Calculated properties

Crystal  System  Functional  Remark  Result
reaction MoCp2* + O* → Mo(cyclo[CCHCHCHCH])(Cp)* + OH* on Mo(110)  -  harmonic transition-state theory on optB88-vdW//rev-vdW-DF2  the same calculation in rev-vdW-DF2 missed its lab check on barriers  log10 of the site-normalized forward rate constant in s⁻¹ at unit coverages, 200 °C -2.5; log10 of the site-normalized forward rate constant in s⁻¹ at unit coverages, 300 °C 0.2; log10 of the site-normalized forward rate constant in s⁻¹ at unit coverages, 400 °C 2.1; log10 of the backward rate constant in site⁻¹ s⁻¹ at 300 °C and unit coverages 4.1
the reaction CHCHCHCC* + O* → CCHCHCC* + OH* on Ru(10-11)  -  harmonic transition-state theory on RPBE//rev-vdW-DF2  -  log10 of the site-normalized forward rate constant in s⁻¹ at unit coverages, 200 °C 0.9; log10 of the site-normalized forward rate constant in s⁻¹ at unit coverages, 300 °C 3.0; log10 of the site-normalized forward rate constant in s⁻¹ at unit coverages, 400 °C 4.5; log10 of the backward rate constant in site⁻¹ s⁻¹ at 300 °C and unit coverages 4.1
the reaction CH3CH2C(O)CHCHCHCH* → CH3CHC(O)CHCHCHCH* + H* on Rh(111)  -  harmonic transition-state theory on r²SCAN+rVV10//rev-vdW-DF2  the same calculation in rev-vdW-DF2 missed its lab check on barriers; the slab's lower magnetic state isn't used  log10(k$_{f}$/s⁻¹) at 200 °C 11.3; log10(k$_{f}$/s⁻¹) at 300 °C 11.5; log10(k$_{f}$/s⁻¹) at 400 °C 11.7; log10 of the backward rate constant in site⁻¹ s⁻¹ at 300 °C and unit coverages 5.7
reaction H2* → 2 H* on Ni/Si-terminated NiSi(111) precovered with 2.6 Si per nm²  1.16 nm² cell  harmonic transition-state theory on rev-vdW-DF2  this method missed its lab check on clean surfaces' barriers  log10(k$_{f}$/s⁻¹) at 200 °C 4.7; log10(k$_{f}$/s⁻¹) at 300 °C 5.4; log10(k$_{f}$/s⁻¹) at 400 °C 5.9; log10 of the backward rate constant in site⁻¹ s⁻¹ at 300 °C and unit coverages 3.9; reactive sticking coefficient at 300 °C (log10) -5.5
reaction hfac* → CHC(CF3)O* + CF3CO* on Ir(211)  hfac: hexafluoroacetylacetonate  harmonic transition-state theory on r²SCAN+rVV10//rev-vdW-DF2  the same calculation in rev-vdW-DF2 missed its lab check on barriers  log10(k$_{f}$/s⁻¹) at 200 °C 6.6; log10(k$_{f}$/s⁻¹) at 300 °C 7.7; log10(k$_{f}$/s⁻¹) at 400 °C 8.6; log10 of the backward rate constant in site⁻¹ s⁻¹ at 300 °C and unit coverages 2.6
CH$_{3}$CH* decomposition to CH$_{2}$CH* + H* on the Si termination of C49-TiSi$_{2}$(021) in the a < c < b cell setting  -  harmonic transition-state theory on optB88-vdW//rev-vdW-DF2  the same calculation in rev-vdW-DF2 missed its lab check on barriers  log10(k$_{f}$/s⁻¹) at 200 °C 6.9; log10(k$_{f}$/s⁻¹) at 300 °C 7.9; log10(k$_{f}$/s⁻¹) at 400 °C 8.6; log10 of the backward rate constant in site⁻¹ s⁻¹ at 300 °C and unit coverages 6.3
decomposition of adsorbed HCl to Cl and H adatoms on the Si-terminated (10$\bar{1}$1) face of hexagonal-phase MoSi$_{2}$  -  harmonic transition-state theory on r²SCAN+rVV10//rev-vdW-DF2  the same calculation in rev-vdW-DF2 missed its lab check on barriers  log10(k$_{f}$/s⁻¹) at 200 °C 10.3; log10(k$_{f}$/s⁻¹) at 300 °C 10.5; log10(k$_{f}$/s⁻¹) at 400 °C 10.6; log10 of the backward rate constant in site⁻¹ s⁻¹ at 300 °C and unit coverages -3.0; reactive sticking coefficient at 300 °C (log10) -1.4
the reaction CH3C(CH2)NCCHN* → CH2C(CH2)NCCHN* + H* on Ni-terminated δ-Ni2Si(100) (axes b < a < c)  -  harmonic transition-state theory on r²SCAN+rVV10//rev-vdW-DF2  the same calculation in rev-vdW-DF2 missed its lab check on barriers  log10(k$_{f}$/s⁻¹) at 200 °C 6.4; log10(k$_{f}$/s⁻¹) at 300 °C 7.5; log10(k$_{f}$/s⁻¹) at 400 °C 8.2; log10 of the backward rate constant in site⁻¹ s⁻¹ at 300 °C and unit coverages 8.7
dissociation of adsorbed Ir(CO) into adsorbed Ir and adsorbed CO on the mixed Al/Ir-terminated IrAl(110) surface  -  harmonic transition-state theory on r²SCAN+rVV10//rev-vdW-DF2  the same calculation in rev-vdW-DF2 missed its lab check on barriers  log10(k$_{f}$/s⁻¹) at 200 °C 6.0; log10(k$_{f}$/s⁻¹) at 300 °C 7.2; log10(k$_{f}$/s⁻¹) at 400 °C 8.0; log10 of the backward rate constant in site⁻¹ s⁻¹ at 300 °C and unit coverages 8.5